* Os2LuSi2 (I4/mmm, tetragonal), monocrystalline, zero surface specularity, mean over crystallographic orientations: PBEsol + a Boltzmann size-effect model (remark: not checked against measurements; its bulk resistivity comes from a calculation that missed its lab check) resistivity at 295 K for a film thickness of 5 nm 28.1 μΩ-cm, resistivity at 295 K for a film thickness of 10 nm 22.5 μΩ-cm, resistivity at 295 K for a film thickness of 20 nm 19.6 μΩ-cm, resistivity at 295 K for a film thickness of 50 nm 17.9 μΩ-cm
* lone Mo adatom on 1.5% biaxially compressed Cu(100): r2SCAN+rVV10 closest Cu separation at the energetically most favourable adsorption site 2.60 angstrom, adsorption height at the most stable site, measured from the clean surface's topmost atom 1.93 angstrom, q_Bader at the most stable adsorption site 0.37 e, absolute value of the Hirshfeld-projected spin moment on the adatom, most stable site 4.05 μB
* interstitial N at the (112)[1-10] symmetric tilt grain boundary in C11b MoSi2, one solute atom per 0.82 nm²: RPBE (remark: not checked against measurements) Rice-Wang embrittlement energy per solute atom, signed negative for embrittlers and positive for cohesion enhancers, solute at its lowest-energy site on either fracture surface -1.99 eV
* dissociation of adsorbed Si2Cl6 into 2 adsorbed SiCl3 on the Si-terminated NiSi2(111) surface: harmonic transition-state theory on optB88-vdW//rev-vdW-DF2 (remark: the same calculation in rev-vdW-DF2 missed its lab check on barriers; a lower path, on which other bonds change too, may exist; only an estimate, as no saddle converged) log10 of the forward rate constant in s⁻¹ at 200 °C 1.9, log10 of the forward rate constant in s⁻¹ at 300 °C 3.8, log10 of the forward rate constant in s⁻¹ at 400 °C 5.1, log10 kb (s⁻¹ per site, unit coverages) at 300 °C -8.4, log10 of the reactive uptake coefficient per gas-surface collision at T = 300 °C -8.0
* gaseous TeF2, name: tellurium difluoride: binary-encounter-Bethe (BEB) theory on Hartree-Fock orbitals with an ωB97M-V threshold (remark: not checked against measurements) maximum total EI cross section 5.95 Å², peak position of the electron-impact ionization cross section 86 eV
* the gas-phase dissociative ionization e⁻ + SiH2(OEt)2 → SiH(OEt)2⁺ + H + 2 e⁻: B2GP-PLYP-D3(BJ)//ωB97X-D3(BJ) (remark: not checked against measurements) thermodynamic threshold (T = 0 K) 10.04 eV
* amorphous In-Ga-Zn oxide (In:Ga:Zn = 2:1:2), In atom (bonded to 4 O; 3.65 Å from the defect) at an O vacancy (charge +2; the missing O was bonded to 1 Ga and 3 Zn; nearest metals Ga at 1.8 Å, Zn at 2.0 Å, Zn at 2.2 Å, Zn at 2.7 Å and In at 3.6 Å): DFT-r2SCAN (remark: such values missed their lab check, which had only other elements; a learned potential made the glass) C_Q (e²qQ/h) of ¹¹⁵In -178 MHz, electric-field-gradient (EFG) asymmetry η 0.11
* isolated neutral Nb–Tl atom pair, spin-polarized (unrestricted), lowest state found: scalar-relativistic r2SCAN ⟨S²⟩(R = 0.8 Å) 2.00, ⟨S²⟩(R = 0.9 Å) 2.00, ⟨S²⟩(R = 1 Å) 2.07, ⟨S²⟩(R = 1.1 Å) 2.09, ⟨S²⟩(R = 1.2 Å) 2.22, ⟨S²⟩(R = 1.3 Å) 6.02
* a-Al2O3 with an OH site density of 7.2 sites/nm², reaction O-H* + MoO2Cl2 → O-MoO2Cl* + HCl at a full inhibitor layer of acetylacetone (enol) (bound by Hacac + OH* → C5H7O2* + H2O; 3.6 per nm²), 1.11 nm² supercell: optB88-vdW//r2SCAN+rVV10 (remark: not checked against measurements; one patch of a glass that a learned potential made; the slab has a lower form) saddle-point energy relative to the isolated reactants 0.69 eV, activation barrier relative to the adsorbed state 1.22 eV, ΔE_rxn (separated reactants → adsorbed products) 0.46 eV, reaction energy including product desorption, relative to the separated reactants 0.83 eV
* gaseous Mg(iPr-amd)2⁺, doublet, cation of: bis(N,N'-diisopropylacetamidinato)magnesium: ωB97X-D3(BJ) zero-point energy EZP 13.373 eV
* the gas-phase reaction ZnEt2 + H2O → ZnEt(OH) + C2H6: transition-state theory on PBE0-D3(BJ) (remark: not checked against measurements; the barrier from the reactants' complex may be much higher) base-10 logarithm of the per-molecule reaction rate in s⁻¹ at 200 °C and p(co-reactant) = 100 Pa -4.9, base-10 logarithm of the per-molecule reaction rate in s⁻¹ at 300 °C and p(co-reactant) = 100 Pa -3.6, base-10 logarithm of the per-molecule reaction rate in s⁻¹ at 400 °C and p(co-reactant) = 100 Pa -2.6
* Pt-for-Pd substitution in suspended single-layer penta-PdS2: rev-vdW-DF2 preferred charge state when the Fermi level lies at the middle of the band gap 0.00 e
* HCN adsorbed on Si-terminated TaSi2(10-12): detailed balance with unit sticking on r2SCAN+rVV10//rev-vdW-DF2 (remark: the same calculation in rev-vdW-DF2 missed its lab check on binding energies) log10 of the rate constant for desorption in s⁻¹ at 200 °C -5.5, log10 of the rate constant for desorption in s⁻¹ at 300 °C -1.5, log10 of the rate constant for desorption in s⁻¹ at 400 °C 1.3
* TiCl4 adsorbed on GaN(10-10), with one F on each top Ga and one H on each top N, intact molecule, surface coverage 1.01 nm^-2: r2SCAN+rVV10 (remark: at best metastable, as a reacted form is lower in r2SCAN+rVV10) deformation energy of the surface 0.19 eV, distortion energy of the adsorbate, E_dist,ads 1.00 eV, interaction energy of the deformed adsorbate and surface -2.30 eV, non-local van der Waals contribution to the adsorption energy -0.46 eV, change in vibrational zero-point energy (ZPE) due to adsorption 0.02 eV, highest harmonic ν̃ of the adsorbate 457 cm-1
* Ni(C2H3O2)(H2O)5⁺ (aq), octahedral, triplet, ligand bound by 1 carboxyl O; ligand, in any protonation state: acetate: ωB97M-V/SMD//B3LYP-D4 with no outer waters net atomic charge of nickel from intrinsic atomic orbitals 1.39 e, intrinsic atomic orbital charge on the acetate ligand -0.76 e, average H2O ligand charge (IAO) 0.07 e, q_IAO(most positive H) 0.434 e, unpaired spin population on the Ni atom 1.77
* aqueous [MoCl(OH)4(H2O)]⁻, distorted octahedral, triplet: B3LYP-D4/C-PCM with no outer waters highest ν_harm 3829 cm-1